- 4H-SiC (P63mc), B on Si's site next to Mg on Si's site, 4H polytype, charge -2, spin 1/2, on the quasi-cubic site of Si and the quasi-cubic site of Si, about C1 symmetry, nucleus: C with 4 Si at 1.87 to 1.90 Å, 2.88 Å from the atom with the most spin: r²SCAN on HSE06 geometries (remark: in a test radical the isotropic part was over 25% off the all-electron value) carbon-13 contact hyperfine coupling 17.0 MHz, b(¹³C) (where A∥ = a + 2b) 6.61 MHz